First-principles data

When Be2Si2BiAs3 (No. 5) is calculated with TPSS, the conduction-band effective mass is 0.29 m₀.
We ran SCAN on the scandium gallium aluminum nitride Sc3GaAl2N6 (No. 8) and found that its conduction-band effective mass is 0.79 m₀.
When Hf2SnSiO8 (No. 10) is calculated with r²SCAN, the conduction-band effective mass is 0.48 m₀.
When Cs3SO4H (No. 215) is calculated with r²SCAN, the conduction-band effective mass is 0.53 m₀.
When AuInGeSe2S2 (No. 5) ([100] axis strained uniaxially by +0.8%) is calculated with HSE06, the conduction-band effective mass is 0.17 m₀.
Experiment gives unstrained WO3 (P21/c) an electron mass of 0.9 m_e (298 K, approximate value). We ran HSE06 on the tungsten oxide WO3 (No. 60) ([001] axis strained uniaxially by +1.2%) (remark: doubtful) and found that its conduction-band effective mass is 0.40 m₀.
When C4H5BrClN3 (No. 2) ((001) biaxial strain, ε_∥ = +4.5%, ε_⊥ = 0) is calculated with r2SCAN+rVV10, the conduction-band effective mass is 3.55 m₀.
When N3Br (No. 36) (4 GPa) is calculated with r2SCAN+D3(BJ), the conduction-band effective mass is 1.34 m₀.
When AlN (F-43m) (+4.5% shear strain between [110] and [001]) is calculated with PBEsol (remark: doubtful), the conduction-band effective mass is 0.37 m₀.
We ran PBEsol on Cd4ZnS5 (R3m) (+1.6% biaxial strain in the (0001) plane) and found that its conduction-band effective mass is 0.12 m₀.
When InSiS3 (No. 162) is calculated with SCAN, the conduction-band effective mass is 0.24 m₀.
We ran r²SCAN on MgCdZn2O4 (R3m) (+3% biaxial strain in the (11-20) plane) and found that its conduction-band effective mass is 0.20 m₀.